{"compound": "B-niobium pentoxide", "space_group": "C2/c", "system": "-1.6% [010] uniaxial strain", "method": "PBEsol", "theoretical smallest direct gap [eV]": 2.737, "lab value": "unstrained Nb2O5 (orthorhombic, Pbam): band gap 3.5 eV"}
{"compound": "Cd2SnSiO6", "space_group": "R3", "method": "PBEsol", "density [g/cm³]": 6.647, "mean distance to the nearest neighbour [Å]": 1.922, "lattice constant a [Å]": 5.228, "lattice constant c [Å]": 14.80, "mean distance from the Cd site to its 6 nearest neighbours [Å]": 2.343}